First-principles data

Compound; Space group; Case; Theory; Remark; Surface energy [J/m2]
HgPbO3(11-20) surface; R-3, #148; 5.8 Å thick layer; MS1; doubtful: it includes the strain energy of another functional's geometry; 0.40
LaIn3Bi2(001) surface; C2/c, #15; 13.8 Å thick layer; WC; doubtful: it includes the strain energy of another functional's geometry; 0.48
Pd3Ni3Ge2Si(10-10) surface; P-62m, #189; 21.5 Å thick layer; SevenNet-0 (machine-learned potential); -; 1.20
Sc4Au3In(11-20) surface; R-3m, #166; 7.2 Å thick layer; DFT (PBEsol); -; 1.21
W4Mo3; C2/m; (001) surface, 15.6 Å film; EAM (force field); -; 3.30
AuAg; Pmma; (001) surface, 5.0 Å film; SevenNet-l3i5 (machine-learned potential); -; 0.69
LaY3In2(110) surface; Pmc21, #26; 14.0 Å thick layer; HSE06 hybrid DFT; doubtful: it includes the strain energy of another functional's geometry; 1.05
InGa4As3Sb2(11-20) surface; R3m, #160; 6.3 Å thick layer; SG4; doubtful: it includes the strain energy of another functional's geometry; 0.57
TiBi2(100) surface; Fddd, #70; 4.3 Å thick layer; PET-MAD-S 1.6 (machine-learned potential); -; 0.77
TiGa2(001) surface; I41/amd, #141; 18.1 Å thick layer; OFR2; doubtful: it includes the strain energy of another functional's geometry; 1.40
PtAl3(100) surface; Pnma, #62; 10.2 Å thick layer; mBEEF; doubtful: it includes the strain energy of another functional's geometry; 1.67
LaYAg2(110) surface; Fm-3m, #225; 10.4 Å thick layer; DFT-LDA; doubtful: it includes the strain energy of another functional's geometry; 1.01
Ti3Nb3GeSi2; P-62m; (10-10) surface, 11.8 Å film; rev-vdW-DF2; doubtful: it includes the strain energy of another functional's geometry; 2.72
CaCu2As2(100) surface; P4/nmm, #129; 4.1 Å thick layer; r2SCAN meta-GGA; -; 0.68
ZnO(100) surface; Pbca, #61; 8.2 Å thick layer; HSEsol; doubtful: it includes the strain energy of another functional's geometry; 0.66
LaPtInGa2(100) surface; P4/nmm, #129; 6.6 Å thick layer; r²SCAN+D3(BJ); -; 1.28
MoRh2Co; I4/mmm; (100) surface, 3.8 Å film; DFT (PBEsol); -; 2.93
Hf2S3(11-20) surface; R-3, #148; 6.1 Å thick layer; DFT (PBEsol); -; 1.02
Pd5Sn; R32; (10-10) surface, 8.3 Å film; r2SCAN meta-GGA; -; 1.60
PdCu4(010) surface; C2/m, #12; 5.5 Å thick layer; mBEEF; doubtful: it includes the strain energy of another functional's geometry; 1.44
V3W3N4; P4mm; (110) surface, 8.2 Å film; r²SCAN+SOC; doubtful: it includes the strain energy of another functional's geometry; 1.84
Hf2Zn(100) surface; I4/mmm, #139; 6.4 Å thick layer; r2SCAN meta-GGA; -; 2.13
LaPtPdGa2(100) surface; P4/nmm, #129; 4.3 Å thick layer; r²SCAN+SOC; doubtful: it includes the strain energy of another functional's geometry; 1.19
TiVO4(110) surface; C2221, #20; 9.2 Å thick layer; DFT (PBEsol); -; 0.71
Ti4RhPd; P4/mmm; (101) surface, 11.6 Å film; r2SCAN meta-GGA; -; 2.29
Hg2Zn3Se2Te3(11-20) surface; R3m, #160; 8.6 Å thick layer; PET-OMAD-S (machine-learned potential); -; 0.25
Zr3B4; Immm; (010) surface, 8.8 Å film; HSE06 hybrid DFT; doubtful: it includes the strain energy of another functional's geometry; 3.31
Li6NCl3; P-3m1; (11-20) surface, 3.6 Å film; HSE06 hybrid DFT; -; 0.31
CaLa3Pt2(110) surface; Pmc21, #26; 8.6 Å thick layer; vdW-DF-cx; doubtful: it includes the strain energy of another functional's geometry; 1.20
YTaN2(010) surface; Pnma, #62; 8.0 Å thick layer; HSE12s+SOC; doubtful: it includes the strain energy of another functional's geometry; 2.11
KYTe2(10-10) surface; R-3m, #166; 12.8 Å thick layer; DFT-LDA; doubtful: it includes the strain energy of another functional's geometry; 0.99
MgBe2S3; Cc; (010) surface, 5.5 Å film; LAK; doubtful: it includes the strain energy of another functional's geometry; 0.69